We ran HSE06 on Ta_Zr (14-fold site) in Zr6CoGa2 in P-62m (with 8.33% tantalum) and found that its density of states within about 0.4 eV of the Fermi level is 0.710 states/eV per atom.
We ran HSE12 on Sr2MgCu3As4 in P-4m2 and found that its density of states within about 0.4 eV of the Fermi level is 0.084 states/eV per atom.
When In_Pd (site 2 of 4) in NbPd9Al2 in P4/mmm (1/36 substitution) is calculated with HISS, the density of states within about 0.4 eV of the Fermi level is 0.144 states/eV per atom.
When neutral Si_Ni in TaNiSi in Pnma (24-atom host supercell) is calculated with r2SCAN, the density of states within about 0.4 eV of the Fermi level is 0.405 states/eV per atom.